Computed values

When AgF9Pb2Rb3 (P-3m1) is calculated with HSE06 hybrid DFT, the theoretical bandgap is 0.00 eV.